Simulation summary

According to r²SCAN, a Li-on-Ta substitution in ditantalum nitride (No. 162) (remark: not checked against measurements) has an E_sol(Li), μ_Li = E_bulk(Li), μ_Ta = E_bulk(Ta) of 0.91 eV.
At the r2SCAN with HSE06 band edges level, interstitial Si in zinc blende boron phosphide (No. 216) (remark: a lower state may be missing; an unsure finite-size correction) shows a (+2/0) thermodynamic transition level above the valence band edge of 0.85 eV and a (+2/0) thermodynamic transition level below the conduction band edge of 1.11 eV.
According to PBEsol on HSE06 geometries, interstitial C in monoclinic hafnium oxide (No. 14) (charge +1, spin 1/2, about C1 symmetry, nucleus: C with 2 O at 1.41 to 1.42 Å and 2 Hf at 2.32 to 2.39 Å, part of the defect and with the most spin) has an isotropic ¹³C hyperfine coupling constant of 87.3 MHz, a ¹³C anisotropic hyperfine parameter b (A∥ = a + 2b) of 58.7 MHz and a Voronoi atomic spin population ρ of 0.543 electrons.
According to rev-vdW-DF2, the reaction Mo(CH2CHCH2)Cp(CO)2* → Mo(cyclo[CCHCHCHCH])(CH2CHCH2)(CO)2* + H* on Mo(110) precovered with 1.7 CH2CHCH2 per nm² (1.75 nm² cell) (remark: this method missed its lab check on clean surfaces' barriers; an adsorbed state may be short-lived) has an activation energy from the adsorbed reactant of 1.12 eV.
At the ωB97X-D3(BJ) level, the reactant complex of the gas-phase protolysis MoO2Br2 + CH3OH → MoO2(CH3O)Br + HBr (singlet) shows a H–Br distance (bond formed in the reaction) of 2.65 angstrom and a Mayer bond order for the hydrogen–bromine bond established in the course of the reaction of 0.00.
According to RPBE, a lone ruthenium atom on copper (111) carrying 25% of a monolayer of oxygen (remark: not checked against measurements; the adatom is metastable, as it's lower once it enters or rearranges the surface; the added element's arrangement is assumed) has a hopping barrier along the easiest diffusion direction of 0.305 eV.
According to r2SCAN+rVV10, Ca-Ti co-doped wurtzite AlN with 8.33% Ca and 8.33% Ti on the cation sites ((0001) film, equibiaxial strain +3%, one SQS realization, cell contents Al40Ca4Ti4N48) has an effective coordination of Al atoms of 3.9, an average bond length of Al of 1.920 angstrom, an effective coordination of Ca atoms of 4.2, an average bond length of Ca of 2.280 angstrom, an effective coordination of Ti atoms of 4.0 and an average bond length of Ti of 1.960 angstrom.
According to r2SCAN+rVV10, one Ar atom in Si32P4O74 supercell representing PSG with Si/P = 8 (static, min.-energy site, 1 cell, d(center–nearest atom) = 3.13 Å in pristine glass, min. contact d(Ar···O) = 3.17 Å) (remark: the glass is a bond-switching model) has a net Bader charge of the argon atom of 0.00 e, a maximum displacement d_max of any glass atom of 0.08 angstrom and a deformation energy of the glass of 0.00 eV.
At the optB88-vdW//rev-vdW-DF2 level, the reaction cyclo[C(CH2CH3)(SiH3)CHCHCHCH]* → (EtCp)* + SiH3* on Ni/Si-terminated NiSi(111) (remark: not checked against measurements) shows an energy of reaction with all species adsorbed separately of -1.20 eV.
According to r²SCAN, a Ga atom (bonded to 5 O; 2.93 Å from the defect) at an O vacancy holding two H (charge 0; as two H on metals; the missing O was bonded to 2 In, 1 Ga and 1 Zn; nearest metals In at 1.8 Å, Ga at 2.1 Å, Zn at 2.4 Å, In at 2.4 Å and In at 3.4 Å) in In-Ga-Zn oxide (amorphous, 2:3:1 metal atomic ratio) (remark: not checked against measurements; a learned potential made the glass; with the core hole its sign may differ) has an initial-state Ga 1s core-level binding energy shift relative to the Ga average in the defect-free film of 0.27 eV and an initial-state Ga 1s core-level binding energy shift relative to the same atom in the defect-free structure of -0.04 eV.
At the ωB97M-V/SMD//B3LYP-D4 level, the third transition state in the aqueous cleavage of the Ge-O bond of GeCl(OH)2-OGeH3 (a cluster model of GeO2) by acid hydrolysis with H3O⁺ (3 further explicit waters, etchant at 1 mol/L, associative path; at this point: Ge-O breaks) shows a Wiberg bond index (WBI) for the Ge-O bond to the departing group of 0.19, an IAO atomic charge at the Ge centre of 1.59 e and an intrinsic atomic orbital (IAO) charge of the departing oxygen of -0.81 e.
At the ωB97M-V//ωB97X-D3(BJ) level, the gas-phase dissociation GeMe(SiH3) → Ge(SiH3) + CH3 (remark: not checked against measurements) shows a bond cleavage energy at 0 K of 2.65 eV.